1. single W atom on unsupported 1H-phase MoTe2 monolayer with one substitutional O at an upper-face Te site: RPBE on r2SCAN+rVV10 geometries (remark: the same calculation in r2SCAN+rVV10 missed its lab check; the top is a crossing of two electronic states) energy relative to the free atom (at the transition state for passing through) -0.33 eV, energy relative to an adatom on the pristine sheet (at the transition state for passing through) 0.74 eV
2. Fe adatom on porous free-standing graphene lacking one six-atom ring, the 6 dangling-bond edge atoms each capped by one F: HSE06+rVV10 on r2SCAN+rVV10 geometries (remark: the same calculation in r2SCAN+rVV10 missed its lab check) energy relative to the free atom (at the transition state for passing through) 0.52 eV, energy relative to an adatom on the pristine sheet (at the transition state for passing through) 0.66 eV
3. one Re atom on free-standing monolayer 1H-MoS2 with two neighbouring S vacancies in the upper face: RPBE on r2SCAN+rVV10 geometries (remark: the same calculation in r2SCAN+rVV10 missed its lab check; a second code binds it more weakly) energy relative to the free atom (at the transition state for passing through) -1.02 eV
4. isolated V atom on substrate-free 1T-HfSe2 single layer with a cross-layer Se vacancy pair on nearest-neighbour top and bottom sites: RPBE on r2SCAN+rVV10 geometries (remark: the same calculation in r2SCAN+rVV10 missed its lab check; the top is a crossing of two electronic states; the empty opening is metastable) energy relative to the free atom (at the transition state for passing through) -2.34 eV, energy relative to an adatom on the pristine sheet (at the transition state for passing through) 0.66 eV
5. single Bi adatom on suspended graphene with a six-atom vacancy formed by removing one hexagonal ring: HSE06+rVV10 on r2SCAN+rVV10 geometries (remark: the same calculation in r2SCAN+rVV10 missed its lab check; the top is a crossing of two electronic states) energy relative to the free atom (at the transition state for passing through) -5.51 eV, energy relative to an adatom on the pristine sheet (at the transition state for passing through) -5.31 eV
6. one Mo atom on a free-standing 1H-MoS2 monolayer with an S tetravacancy, two adjacent sites vacant in both the top and bottom faces: HSE06+rVV10 on r2SCAN+rVV10 geometries (remark: the same calculation in r2SCAN+rVV10 missed its lab check; a lower path may be missing) energy relative to the free atom (at the transition state for passing through) -2.89 eV, energy relative to an adatom on the pristine sheet (at the transition state for passing through) -1.68 eV
7. single Br atom on freestanding graphene with one C monovacancy: rev-vdW-DF2 on r2SCAN+rVV10 geometries (remark: r2SCAN+rVV10 missed the one such barrier measured; partly strain, at r2SCAN+rVV10's lattice constant) energy relative to the free atom (at the transition state for passing through) 2.85 eV, energy relative to ½ Br2 (at the transition state for passing through) 4.08 eV
8. one Pt atom on free-standing graphene with a six-atom hole (one ring) whose 6 rim atoms each carry one F: rev-vdW-DF2 on r2SCAN+rVV10 geometries (remark: the same calculation in r2SCAN+rVV10 missed its lab check) energy relative to the free atom (at the transition state for passing through) -0.36 eV, energy relative to an adatom on the pristine sheet (at the transition state for passing through) 1.50 eV
9. Cu adatom on porous free-standing graphene lacking one six-atom ring, the 6 dangling-bond edge atoms each capped by one H: RPBE on r2SCAN+rVV10 geometries (remark: the same calculation in r2SCAN+rVV10 missed its lab check; the top is a crossing of two electronic states) energy relative to the free atom (at the transition state for passing through) 0.86 eV, energy relative to an adatom on the pristine sheet (at the transition state for passing through) 0.75 eV
10. single Mo atom on freestanding pristine monolayer GaS: RPBE on r2SCAN+rVV10 geometries (remark: the same calculation in r2SCAN+rVV10 missed its lab check; the top is a crossing of two electronic states; the highest hop lies on one face, not in the crossing) energy relative to the free atom (at the transition state for passing through) 0.12 eV
11. one Re atom on free-standing graphene with a divacancy whose 4 rim atoms each carry one H: HSE06+rVV10 on r2SCAN+rVV10 geometries (remark: the same calculation in r2SCAN+rVV10 missed its lab check; a second code binds it more weakly; the highest hop lies on one face, not in the crossing) energy relative to the free atom (at the transition state for passing through) -0.31 eV
12. single potassium adatom on suspended monolayer HfS2 (1T polytype) without defects: RPBE on r2SCAN+rVV10 geometries (remark: the same calculation in r2SCAN+rVV10 missed its lab check; may not be converged) energy relative to the free atom (at the transition state for passing through) 3.99 eV
13. single Mg atom on freestanding 1T-ZrS2 monolayer with one S vacancy in the top S layer: rev-vdW-DF2 on r2SCAN+rVV10 geometries (remark: the same calculation in r2SCAN+rVV10 missed its lab check) energy relative to the free atom (at the transition state for passing through) 0.60 eV, energy relative to an adatom on the pristine sheet (at the transition state for passing through) 2.31 eV
14. Ni adatom on porous free-standing graphene lacking one six-atom ring, the 6 dangling-bond edge atoms each capped by one F: RPBE on r2SCAN+rVV10 geometries (remark: the same calculation in r2SCAN+rVV10 missed its lab check) energy relative to the free atom (at the transition state for passing through) 0.14 eV, energy relative to an adatom on the pristine sheet (at the transition state for passing through) 0.89 eV
15. one Cr atom on free-standing graphene with a divacancy whose 4 rim atoms each carry one H: HSE06+rVV10 on r2SCAN+rVV10 geometries (remark: the same calculation in r2SCAN+rVV10 missed its lab check) energy relative to the free atom (at the transition state for passing through) 0.16 eV, energy relative to an adatom on the pristine sheet (at the transition state for passing through) 0.41 eV
16. one Ir atom on free-standing pristine monolayer 1T-PtSe2: RPBE on r2SCAN+rVV10 geometries (remark: the same calculation in r2SCAN+rVV10 missed its lab check; may not be converged) energy relative to the free atom (at the transition state for passing through) -2.23 eV